r2SCAN+SOC predicts that C13H9NO6 (space group P-1) has a valence spin splitting of 0.00 meV, a valence spin splitting coefficient α of 0.00 eV Å, a conduction spin splitting of 0.00 meV and a conduction spin splitting coefficient α of 0.00 eV Å.
r2SCAN+SOC gives CaMgSi (space group P-62m) a valence spin splitting of 0.00 meV and a conduction spin splitting of 0.00 meV.
r2SCAN+SOC gives Sr5N2Se2 (space group C2/m) a valence spin splitting of 0.00 meV, a valence spin splitting coefficient α of 0.00 eV Å, a conduction spin splitting of 0.00 meV and a conduction spin splitting coefficient α of 0.00 eV Å.
r2SCAN+SOC gives Ag4Hg3Sn2Se9 (space group P1) a valence spin splitting of 24 meV, a valence spin splitting coefficient α of 0.50 eV Å, a conduction spin splitting of 0.00 meV and a conduction spin splitting coefficient α of 0.25 eV Å.
r2SCAN+SOC predicts that Pa2SnS6 (space group C2/c) has a valence spin splitting of 0.00 meV, a valence spin splitting coefficient α of 0.00 eV Å, a conduction spin splitting of 0.00 meV and a conduction spin splitting coefficient α of 0.00 eV Å.
r2SCAN+SOC predicts that C17H13ClFNO3 (space group P-1) has a valence spin splitting of 0.00 meV, a valence spin splitting coefficient α of 0.00 eV Å, a conduction spin splitting of 0.00 meV and a conduction spin splitting coefficient α of 0.00 eV Å.
r2SCAN+SOC gives C11H12ClF3N2O2RuS (space group P-1) a valence spin splitting of 0.00 meV, a valence spin splitting coefficient α of 0.00 eV Å, a conduction spin splitting of 0.00 meV and a conduction spin splitting coefficient α of 0.00 eV Å.
r2SCAN+SOC gives K2Mg[B6O7(OH)6]2·4H2O (space group P-1) a valence spin splitting of 0.00 meV, a valence spin splitting coefficient α of 0.00 eV Å, a conduction spin splitting of 0.00 meV and a conduction spin splitting coefficient α of 0.00 eV Å.
r2SCAN+SOC gives Sr3Si4 (space group P42/mnm) a valence spin splitting of 0.00 meV, a valence spin splitting coefficient α of 0.00 eV Å, a conduction spin splitting of 0.00 meV and a conduction spin splitting coefficient α of 0.00 eV Å.
r2SCAN+SOC gives SrP8N14 (space group Cmcm) a valence spin splitting of 0.00 meV, a valence spin splitting coefficient α of 0.00 eV Å, a conduction spin splitting of 0.00 meV and a conduction spin splitting coefficient α of 0.00 eV Å.
r2SCAN+SOC predicts that KCu(SO4)2 (space group P-1) has a valence spin splitting of 0.00 meV, a valence spin splitting coefficient α of 0.00 eV Å, a conduction spin splitting of 0.00 meV and a conduction spin splitting coefficient α of 0.00 eV Å.
r2SCAN+SOC predicts that WSe2 (space group P-6m2) has a valence spin splitting of 0.00 meV and a conduction spin splitting of 82 meV.
r2SCAN+SOC predicts that Na3ScAl2Se6 (space group C2/m) has a valence spin splitting of 0.00 meV, a valence spin splitting coefficient α of 0.00 eV Å, a conduction spin splitting of 0.00 meV and a conduction spin splitting coefficient α of 0.00 eV Å.
r2SCAN+SOC predicts that Ca4N2Te (space group Cmcm) has a valence spin splitting of 0.00 meV, a valence spin splitting coefficient α of 0.00 eV Å, a conduction spin splitting of 0.00 meV and a conduction spin splitting coefficient α of 0.00 eV Å.
r2SCAN+SOC gives SrPtO3 (space group P63mc) a valence spin splitting of 0.00 meV and a conduction spin splitting of 0.00 meV.
r2SCAN+SOC predicts that CsCuSc2S4 (space group Cmcm) has a valence spin splitting of 0.00 meV, a valence spin splitting coefficient α of 0.00 eV Å, a conduction spin splitting of 0.00 meV and a conduction spin splitting coefficient α of 0.00 eV Å.
r2SCAN+SOC predicts that TaP4S6Cl5 (space group P-1) has a valence spin splitting of 0.00 meV, a valence spin splitting coefficient α of 0.00 eV Å, a conduction spin splitting of 0.00 meV and a conduction spin splitting coefficient α of 0.00 eV Å.
r2SCAN+SOC predicts that BaCaMgBi2 (space group Cmc21) has a valence spin splitting of 28 meV, a valence spin splitting coefficient α of 0.68 eV Å, a conduction spin splitting of 0.00 meV and a conduction spin splitting coefficient α of 0.28 eV Å.
r2SCAN+SOC predicts that RbUTaS6 (space group P312) has a valence spin splitting of 130 meV, a conduction spin splitting of 15 meV and a conduction spin splitting coefficient α of 0.06 eV Å.
r2SCAN+SOC predicts that Na3B5O8S (space group P21/c) has a valence spin splitting of 0.00 meV, a valence spin splitting coefficient α of 0.00 eV Å, a conduction spin splitting of 0.00 meV and a conduction spin splitting coefficient α of 0.00 eV Å.
r2SCAN+SOC predicts that CsAu3Se2 (space group P-3m1) has a valence spin splitting of 0.00 meV, a valence spin splitting coefficient α of 0.00 eV Å, a conduction spin splitting of 0.00 meV and a conduction spin splitting coefficient α of 0.00 eV Å.
r2SCAN+SOC gives Li3YBi2S6 (space group C2/m) a valence spin splitting of 0.00 meV, a valence spin splitting coefficient α of 0.00 eV Å, a conduction spin splitting of 0.00 meV and a conduction spin splitting coefficient α of 0.00 eV Å.
r2SCAN+SOC gives I3Cl (space group Cmc21) a valence spin splitting of 5 meV, a valence spin splitting coefficient α of 0.10 eV Å and a conduction spin splitting of 4 meV.
r2SCAN+SOC predicts that Ba2SbAt (space group R-3m) has a valence spin splitting of 0.00 meV, a valence spin splitting coefficient α of 0.00 eV Å, a conduction spin splitting of 0.00 meV and a conduction spin splitting coefficient α of 0.00 eV Å.
r2SCAN+SOC gives ZnBrF (space group P21/c) a valence spin splitting of 0.00 meV, a valence spin splitting coefficient α of 0.00 eV Å, a conduction spin splitting of 0.00 meV and a conduction spin splitting coefficient α of 0.00 eV Å.
r2SCAN+SOC predicts that BaSr2V2O8 (space group R-3m) has a valence spin splitting of 0.00 meV, a valence spin splitting coefficient α of 0.00 eV Å, a conduction spin splitting of 0.00 meV and a conduction spin splitting coefficient α of 0.00 eV Å.
r2SCAN+SOC predicts that Sc2Se5O13 (space group P-1) has a valence spin splitting of 0.00 meV, a valence spin splitting coefficient α of 0.00 eV Å, a conduction spin splitting of 0.00 meV and a conduction spin splitting coefficient α of 0.00 eV Å.
r2SCAN+SOC gives Sr2SiSe4 (space group Ama2) a valence spin splitting of 3 meV, a valence spin splitting coefficient α of 0.12 eV Å and a conduction spin splitting of 0.00 meV.
r2SCAN+SOC predicts that C18H22Br4Hg2S2 (space group P-1) has a valence spin splitting of 0.00 meV, a valence spin splitting coefficient α of 0.00 eV Å, a conduction spin splitting of 0.00 meV and a conduction spin splitting coefficient α of 0.00 eV Å.
r2SCAN+SOC predicts that Na5H7Se4O18 (space group P-1) has a valence spin splitting of 0.00 meV, a valence spin splitting coefficient α of 0.00 eV Å, a conduction spin splitting of 0.00 meV and a conduction spin splitting coefficient α of 0.00 eV Å.
r2SCAN+SOC predicts that K2PbCdCl6 (space group P4mm) has a valence spin splitting of 0.00 meV, a valence spin splitting coefficient α of 0.08 eV Å, a conduction spin splitting of 110 meV and a conduction spin splitting coefficient α of 0.43 eV Å.
r2SCAN+SOC gives C15H14N2O2 (space group P-1) a valence spin splitting of 0.00 meV, a valence spin splitting coefficient α of 0.00 eV Å, a conduction spin splitting of 0.00 meV and a conduction spin splitting coefficient α of 0.00 eV Å.